Simulation summary

Within GGA-PBEsol, SrPbTi<sub>2</sub>O<sub>6</sub> [P4/mmm, No. 123] (-1% biaxial strain in the (001) plane) (remark: doubtful) is found to have an effective mass of electrons of 0.61 m0.
Within AM05, ordered Mg<sub>0.5</sub>Cd<sub>0.25</sub>Zn<sub>0.25</sub>O [Pm, No. 6] (-1.6% biaxial strain in the (001) plane) is found to have an effective mass of electrons of 0.25 m0.
Within rev-vdW-DF2, ordered Mo<sub>0.75</sub>W<sub>0.25</sub>S<sub>2</sub> [Pmm2, No. 25] (remark: doubtful) is found to have an effective mass of electrons of 0.70 m0.
Within GGA-PBE, a sheet of Ge2TeSe (+1% uniaxial strain along a shortest lattice vector) is found to have an effective mass of electrons of 0.12 m0.
ordered YAl<sub>0.5</sub>Ga<sub>0.5</sub>O<sub>3</sub> [R3, No. 146] was studied in BLYP, where its effective mass of electrons equals 0.45 m0.
BaZrO<sub>2</sub>Cl<sub>2</sub> [P4mm, No. 99] (at 4 GPa) was studied in GLLB-SC, where its effective mass of electrons equals 0.79 m0.
Within GGA-PBEsol, KNa<sub>4</sub>AgSb<sub>2</sub> [R-3m, No. 166] is found to have an effective mass of electrons of 0.50 m0.
Si3GeO8 [Pmmm] (+1.5% uniaxial strain along [100], other dimensions held) was studied in GLLB-SC, where its effective mass of electrons equals 0.46 m0.
AgCuO [Cmcm, No. 63] (+3% biaxial strain in the (100) plane) was studied in PBE+D3(BJ) (remark: doubtful), where its effective mass of electrons equals 3.26 m0.
Within GGA-PBEsol, In<sub>2</sub>AlPAs<sub>2</sub> [Imm2, No. 44] (+1.5% shear strain between [010] and [001]) is found to have an effective mass of electrons of 0.05 m0.
YF<sub>3</sub> [Fm-3m, No. 225] (on the lattice of BiF3) was studied in GGA-PBE, where its effective mass of electrons equals 1.04 m0.
ordered Ge<sub>0.25</sub>Sn<sub>0.75</sub>O<sub>2</sub> [Immm, No. 71] was studied in r²SCAN+rVV10, where its effective mass of electrons equals 0.22 m0.
TaN [I41md] was studied in GLLB-SC, where its effective mass of electrons equals 0.51 m0.
Sr<sub>2</sub>TiPbO<sub>6</sub> [P4/mmm, No. 123] was studied in revPBE (remark: doubtful: the gap is so narrow that the bands may be inverted), where its effective mass of electrons equals 0.19 m0.
Within GGA-PBE, BaPbSn<sub>2</sub>O<sub>6</sub> [I-42m, No. 121] is found to have an effective mass of electrons of 0.48 m0.
rhombohedral Al<sub>4</sub>C<sub>3</sub> (+3.6% biaxial strain in the (11-20) plane, other dimensions held) was studied in GGA-PBE (remark: doubtful), where its effective mass of electrons equals 0.32 m0.